Calculated properties

## Ba3Sr2CaO6 [C2/m]
DFT-r2SCAN results
shear modulus: 46.9 GPa
Young's modulus: 119 GPa
Poisson ratio: 0.27
density: 5.40 g/cm³
hydrostatic bulk modulus: 84.7 GPa
universal anisotropy index: 0.04

## Ni3Fe4(PO4)6 [P-1]
r²SCAN+U results
shear modulus: 61.0 GPa
Young's modulus: 156 GPa
Poisson ratio: 0.28
density: 3.98 g/cm³
hydrostatic bulk modulus: 115 GPa
universal anisotropy index: 0.39

## Sc4BiP2 [Cmcm]
DFT-r2SCAN results
shear modulus: 45.4 GPa
Young's modulus: 115 GPa
Poisson ratio: 0.27
density: 4.90 g/cm³
hydrostatic bulk modulus: 82.9 GPa
universal anisotropy index: 0.53

## SrRuSi [P4/nmm]
DFT-r2SCAN results
shear modulus: 28.8 GPa
Young's modulus: 66.8 GPa
Poisson ratio: 0.16
density: 4.70 g/cm³
hydrostatic bulk modulus: 18.0 GPa
universal anisotropy index: 5.5

## CaBi7Ti6O24 [P1]
DFT-r2SCAN results
shear modulus: 55.3 GPa
Young's modulus: 137 GPa
Poisson ratio: 0.24
density: 7.44 g/cm³
hydrostatic bulk modulus: 84.7 GPa
universal anisotropy index: 0.58

## C12H10BiI3N2 [P-1]
r²SCAN+rVV10 results
shear modulus: 8.1 GPa
Young's modulus: 20.9 GPa
Poisson ratio: 0.29
density: 3.08 g/cm³
hydrostatic bulk modulus: 10.9 GPa
universal anisotropy index: 13

## KTi(SO4)2·H2O [P21/m]
r²SCAN+U results
shear modulus: 24.3 GPa
Young's modulus: 60.5 GPa
Poisson ratio: 0.25
density: 2.74 g/cm³
hydrostatic bulk modulus: 34.6 GPa
universal anisotropy index: 1.2

## alpha-YSF [P4/nmm]
DFT-r2SCAN results
shear modulus: 60.9 GPa
Young's modulus: 155 GPa
Poisson ratio: 0.27
density: 4.78 g/cm³
hydrostatic bulk modulus: 114 GPa
universal anisotropy index: 0.11
observed: density 4.79 g/cm³ (tetragonal PbFCl type, X-ray density)

## TmPS [Pnma]
DFT-r2SCAN results
shear modulus: 60.8 GPa
Young's modulus: 149 GPa
Poisson ratio: 0.23
density: 6.74 g/cm³
hydrostatic bulk modulus: 91.0 GPa
universal anisotropy index: 0.39

## MnGaMoO6 [P42nm]
r²SCAN+U results
shear modulus: 121 GPa
Young's modulus: 309 GPa
Poisson ratio: 0.28
density: 5.76 g/cm³
hydrostatic bulk modulus: 232 GPa
universal anisotropy index: 1.1

## Y2ScZrN4 [P2/m]
DFT-r2SCAN results
shear modulus: 150 GPa
Young's modulus: 362 GPa
Poisson ratio: 0.20
density: 5.89 g/cm³
hydrostatic bulk modulus: 203 GPa
universal anisotropy index: 0.00

## Cs2Cu3SnF12 [R-3m]
DFT-r2SCAN results
shear modulus: 19.4 GPa
Young's modulus: 50.0 GPa
Poisson ratio: 0.29
density: 4.48 g/cm³
hydrostatic bulk modulus: 38.5 GPa
universal anisotropy index: 0.38